Calculated properties

thermal ABC-type ALD of NbSi2 (A = Nb(CH3O)5, B = SiCl4, C = H2) on Si-terminated NbSi2(10-12), doses: 10 Pa for 2 s then 100 Pa for 10 s then 100 Pa for 10 s, with 5 s purges by a mean-field microkinetic model on r²SCAN+rVV10//rev-vdW-DF2 (worse than guessing on published processes) (remark: this model missed its lab check; growth from the precursor alone may be false; the model has no sink for the precursor's carbon, so any that stays limits growth; saturation is unsure, as dense layers rebuild the surface; no growth of NbSi2, with solid SiO2 favoured; that may be false, as this functional puts deposition too far uphill; not yet steady) -> net GPC (Nb, 300 °C) 0.00 atoms/nm², net GPC (Si, 300 °C) 0.023 atoms/nm²